| Compound | Theory | Al height above the topmost atoms of the clean surface [Å] | Deviation of the aluminum atom from the regular lattice position [Å] | Nearest-neighbor Al–Ru distance [Å] | net Bader charge of Al [e] | Maximum atomic displacement d_max in the host [Å] |
|---|---|---|---|---|---|---|
| Al in place of one Ru atom 3.0 Å below the Ru(10-10) surface | rev-vdW-DF2 | -3.03 | 0.03 | 2.66 | 1.92 | 0.03 |